Sc4SiCBi (space group Cmcm) by r2SCAN meta-GGA -> average volume of scandium atoms by Bader partitioning 11.8 Å3, average volume of silicon atoms by Bader partitioning 37.6 Å3, average volume of carbon atoms by Bader partitioning 16.2 Å3, average volume of bismuth atoms by Bader partitioning 40.8 Å3
Li3BiS3 (space group R-3) by r2SCAN meta-GGA -> average volume of lithium atoms by Bader partitioning 3.7 Å3, average volume of bismuth atoms by Bader partitioning 22.0 Å3, average volume of sulfur atoms by Bader partitioning 36.3 Å3
Rb2TiW3O12 (space group C2) by r2SCAN meta-GGA -> average volume of rubidium atoms by Bader partitioning 29.0 Å3, average volume of titanium atoms by Bader partitioning 6.8 Å3, average volume of tungsten atoms by Bader partitioning 8.9 Å3, average volume of oxygen atoms by Bader partitioning 14.8 Å3
Tl4SnTe3 (space group I4/mcm) by r2SCAN+rVV10 -> average volume of thallium atoms by Bader partitioning 28.4 Å3, average volume of tin atoms by Bader partitioning 26.5 Å3, average volume of tellurium atoms by Bader partitioning 37.9 Å3
C12H13ClO (space group Cc) by r2SCAN+rVV10 -> average volume of carbon atoms by Bader partitioning 10.5 Å3, average volume of hydrogen atoms by Bader partitioning 7.2 Å3, average volume of oxygen atoms by Bader partitioning 15.7 Å3, average volume of chlorine atoms by Bader partitioning 29.8 Å3
Rb3NaCa2F9 (space group P-3m1) by r2SCAN meta-GGA -> average volume of rubidium atoms by Bader partitioning 26.4 Å3, average volume of sodium atoms by Bader partitioning 7.5 Å3, average volume of calcium atoms by Bader partitioning 11.1 Å3, average volume of fluorine atoms by Bader partitioning 17.1 Å3
HfV4B2 (space group Cmmm) by r2SCAN meta-GGA -> average volume of hafnium atoms by Bader partitioning 12.5 Å3, average volume of vanadium atoms by Bader partitioning 11.9 Å3, average volume of boron atoms by Bader partitioning 11.8 Å3
Cs2TiO(P2O7) (space group P212121) by r2SCAN meta-GGA -> average volume of cesium atoms by Bader partitioning 36.9 Å3, average volume of titanium atoms by Bader partitioning 8.2 Å3, average volume of phosphorus atoms by Bader partitioning 2.9 Å3, average volume of oxygen atoms by Bader partitioning 17.6 Å3
CrMo2S4 (space group C2/c) by r2SCAN meta-GGA -> average volume of chromium atoms by Bader partitioning 10.5 Å3, average volume of molybdenum atoms by Bader partitioning 12.8 Å3, average volume of sulfur atoms by Bader partitioning 20.1 Å3
Nb3MoRu2 (space group Cmmm) by r2SCAN meta-GGA -> average volume of niobium atoms by Bader partitioning 13.7 Å3, average volume of molybdenum atoms by Bader partitioning 17.2 Å3, average volume of ruthenium atoms by Bader partitioning 18.9 Å3
AuSn5Se4 (space group I4/mmm) by r2SCAN+rVV10 -> average volume of gold atoms by Bader partitioning 27.7 Å3, average volume of tin atoms by Bader partitioning 22.7 Å3, average volume of selenium atoms by Bader partitioning 28.7 Å3
Ba2MnTe3 (space group Cmcm) by r2SCAN+rVV10 -> average volume of barium atoms by Bader partitioning 29.6 Å3, average volume of manganese atoms by Bader partitioning 17.2 Å3, average volume of tellurium atoms by Bader partitioning 51.1 Å3
Sr2In2Ga (space group C2/m) by r2SCAN meta-GGA -> average volume of strontium atoms by Bader partitioning 22.2 Å3, average volume of indium atoms by Bader partitioning 38.9 Å3, average volume of gallium atoms by Bader partitioning 29.3 Å3
Sr4RhBr3 (space group P2/c) by r2SCAN+rVV10 -> average volume of strontium atoms by Bader partitioning 22.3 Å3, average volume of rhodium atoms by Bader partitioning 48.9 Å3, average volume of bromine atoms by Bader partitioning 42.1 Å3
Sc5Sb4S (space group I4/mmm) by r2SCAN meta-GGA -> average volume of scandium atoms by Bader partitioning 12.1 Å3, average volume of antimony atoms by Bader partitioning 37.5 Å3, average volume of sulfur atoms by Bader partitioning 29.6 Å3
Cs3ICl2 (space group P-3m1) by r2SCAN+rVV10 -> average volume of cesium atoms by Bader partitioning 40.7 Å3, average volume of iodine atoms by Bader partitioning 61.8 Å3, average volume of chlorine atoms by Bader partitioning 40.3 Å3
ZnRu2O6 (space group P321) by r2SCAN meta-GGA -> average volume of zinc atoms by Bader partitioning 7.9 Å3, average volume of ruthenium atoms by Bader partitioning 9.9 Å3, average volume of oxygen atoms by Bader partitioning 10.7 Å3
K3Ac(PO4)2 (space group P21/m) by r2SCAN meta-GGA -> average volume of potassium atoms by Bader partitioning 18.5 Å3, average volume of actinium atoms by Bader partitioning 20.9 Å3, average volume of phosphorus atoms by Bader partitioning 2.8 Å3, average volume of oxygen atoms by Bader partitioning 16.1 Å3
Pd9SnBi2 (space group P4/mmm) by r2SCAN meta-GGA -> average volume of palladium atoms by Bader partitioning 16.5 Å3, average volume of tin atoms by Bader partitioning 15.7 Å3, average volume of bismuth atoms by Bader partitioning 18.9 Å3
Ba3Pt7Ag2 (space group R-3m) by r2SCAN meta-GGA -> average volume of barium atoms by Bader partitioning 22.4 Å3, average volume of platinum atoms by Bader partitioning 21.1 Å3, average volume of silver atoms by Bader partitioning 17.1 Å3
Ce5Mg41 (space group I4/m) by r2SCAN meta-GGA -> average volume of cerium atoms by Bader partitioning 29.8 Å3, average volume of magnesium atoms by Bader partitioning 23.2 Å3
RuRhP (space group Pnma) by r2SCAN meta-GGA -> average volume of ruthenium atoms by Bader partitioning 13.5 Å3, average volume of rhodium atoms by Bader partitioning 14.5 Å3, average volume of phosphorus atoms by Bader partitioning 11.8 Å3
Tl3Bi2ScTe6 (space group C2/m) by r2SCAN+rVV10 -> average volume of thallium atoms by Bader partitioning 31.7 Å3, average volume of bismuth atoms by Bader partitioning 26.5 Å3, average volume of scandium atoms by Bader partitioning 12.3 Å3, average volume of tellurium atoms by Bader partitioning 40.5 Å3
Ba4IrI2Br (space group P2/m) by r2SCAN+rVV10 -> average volume of barium atoms by Bader partitioning 31.1 Å3, average volume of iridium atoms by Bader partitioning 43.7 Å3, average volume of iodine atoms by Bader partitioning 53.7 Å3, average volume of bromine atoms by Bader partitioning 40.4 Å3
α-SrGe(PO4)2 by r2SCAN meta-GGA -> average volume of strontium atoms by Bader partitioning 17.4 Å3, average volume of germanium atoms by Bader partitioning 5.7 Å3, average volume of phosphorus atoms by Bader partitioning 2.8 Å3, average volume of oxygen atoms by Bader partitioning 14.7 Å3
NbRu2Zn (space group Fm-3m) by r2SCAN meta-GGA -> average volume of niobium atoms by Bader partitioning 12.5 Å3, average volume of ruthenium atoms by Bader partitioning 17.2 Å3, average volume of zinc atoms by Bader partitioning 11.2 Å3
Na3GdBr6 (space group P21/c) by r2SCAN+rVV10 -> average volume of sodium atoms by Bader partitioning 10.0 Å3, average volume of gadolinium atoms by Bader partitioning 16.8 Å3, average volume of bromine atoms by Bader partitioning 40.4 Å3
LaAu2As2 (space group I4/mmm) by r2SCAN meta-GGA -> average volume of lanthanum atoms by Bader partitioning 22.7 Å3, average volume of gold atoms by Bader partitioning 21.2 Å3, average volume of arsenic atoms by Bader partitioning 21.3 Å3
Ca5LaTe6 (space group C2/m) by r2SCAN+rVV10 -> average volume of calcium atoms by Bader partitioning 14.8 Å3, average volume of lanthanum atoms by Bader partitioning 24.0 Å3, average volume of tellurium atoms by Bader partitioning 47.9 Å3
CaZnIn2 (space group Cmcm) by r2SCAN meta-GGA -> average volume of calcium atoms by Bader partitioning 15.3 Å3, average volume of zinc atoms by Bader partitioning 21.0 Å3, average volume of indium atoms by Bader partitioning 29.1 Å3
KNaSO4 (space group P-3m1) by r2SCAN meta-GGA -> average volume of potassium atoms by Bader partitioning 17.3 Å3, average volume of sodium atoms by Bader partitioning 9.4 Å3, average volume of sulfur atoms by Bader partitioning 3.4 Å3, average volume of oxygen atoms by Bader partitioning 16.6 Å3
Pd9Ga2Te (space group P4/mmm) by r2SCAN meta-GGA -> average volume of palladium atoms by Bader partitioning 15.7 Å3, average volume of gallium atoms by Bader partitioning 12.2 Å3, average volume of tellurium atoms by Bader partitioning 18.4 Å3